Calculated properties

Q: What does GW (G0W0 from PBE) give for HfSnO4 (space group Pnc2)?
A: The calculated E_g is 4.62 eV.

Q: What does DFT-PBE give for SnGeO2 (space group P4/nmm)?
A: The calculated E_g is 0.84 eV.